Simulation summary

crystal, functional, result
"O2 on a monolayer of Os on W(110), with oxygen at 3/4 ML", PET-MAD (a learned potential), O2 dissociation barrier 0.00 eV; O2 dissociative adsorption energy -5.43 eV
"O2 on a monolayer of Rh on Ir(111), with oxygen at 3/4 ML", PET-MAD (a learned potential), O2 dissociation barrier 0.00 eV; O2 dissociative adsorption energy -2.73 eV
"O2 on a monolayer of Re on V(110) at -4.8% strain, with oxygen at 3/4 ML", PET-MAD (a learned potential), O2 dissociation barrier 0.00 eV; O2 dissociative adsorption energy -5.38 eV
"O2 on O-precovered Ta(110) (θO = 3/8 ML, O adjacent to the pair)", the mean of r²SCAN and BEEF-vdW, O2 dissociation barrier 0.00 eV; O2 dissociative adsorption energy -9.30 eV; work function before O2 arrives 4.73 eV
O2 on a Re monolayer on Ru(0001) under -2.95% strain with 3/4 ML of preadsorbed O, BEEF-vdW (Quantum ESPRESSO), O2 dissociation barrier 0.52 eV; O2 dissociative adsorption energy -4.99 eV
O2 on clean Au(111) under +2% strain, PET-MAD (a learned potential), O2 dissociation barrier 0.00 eV; O2 dissociative adsorption energy -1.84 eV
O2 on the bare V(110) surface, PET-MAD (a learned potential), O2 dissociation barrier 0.00 eV; O2 dissociative adsorption energy -12.7 eV
O2 on a clean Zn monolayer on Ir(111), PET-MAD (a learned potential), O2 dissociation barrier 0.00 eV; O2 dissociative adsorption energy -6.62 eV